DFT results

CB4Cl6O (R3m), +4.5% shear strain between [11-20] and [0001]; rVV10; energy relative to the unstrained cell 0.581 meV/atom; shear stress 0.198 GPa
tetragonal Ag6GeSO8 (I4_1/amd), [100]–[001] shear strain: +1.5%; PBEsol; energy relative to the unstrained cell 0.274 meV/atom; shear stress 0.434 GPa
V5Ge3 (P63/mcm), -1.5% biaxial strain in the (0001) plane; CHGNet 0.3.0 (machine-learned potential); energy relative to the unstrained cell 3.384 meV/atom; mean in-plane stress, positive in tension -2.716 GPa
orthorhombic lead oxide (PbO2) (Pnma), under uniaxial strain of +2% in the [010] direction; PBEsol; energy relative to the unstrained cell 1.863 meV/atom; uniaxial stress, positive in tension 2.350 GPa
stannite Cu2CdGeSe4, -1.5% equibiaxial strain in (100); SOGGA; energy relative to the unstrained cell 2.130 meV/atom; mean in-plane stress, positive in tension -0.984 GPa
orthorhombic intermetallic Sr2Ga2Bi (Cmmm), +1% equibiaxial strain in (001); MACE-MPA-0 (machine-learned potential); energy relative to the unstrained cell 1.132 meV/atom; mean in-plane stress, positive in tension 0.580 GPa
trigonal intermetallic Ni3CuAl2 (P3m1), +1.2% equibiaxial strain in (11-20); MACE-MPA-0 (machine-learned potential); energy relative to the unstrained cell 2.850 meV/atom; mean in-plane stress, positive in tension 3.092 GPa
monoclinic Sn4SSe3 (C2/m), -2.4% uniaxial deformation along [001], cell otherwise fixed; SCAN; energy relative to the unstrained cell 4.958 meV/atom; uniaxial stress, positive in tension -2.452 GPa
3R-ScCuO2, +1.5% equibiaxial strain in (0001); r2SCAN-L; energy relative to the unstrained cell 3.027 meV/atom; mean in-plane stress, positive in tension 3.196 GPa
tetragonal EuZnSbF (P4/nmm), [001]–[100] shear strain: +1.5%; SevenNet-0 (machine-learned potential); energy relative to the unstrained cell 0.198 meV/atom; shear stress 0.200 GPa
Ti5Nb (Amm2), -2% uniaxial strain along [001]; SevenNet-0 (machine-learned potential) (remark: doubtful); energy relative to the unstrained cell 0.593 meV/atom; uniaxial stress, positive in tension -0.523 GPa
hexagonal intermetallic NbCo2 (P6_3/mmc), under uniaxial strain of -0.5% in the [0001] direction; HSE06 (remark: doubtful); energy relative to the unstrained cell 0.266 meV/atom; uniaxial stress, positive in tension -1.001 GPa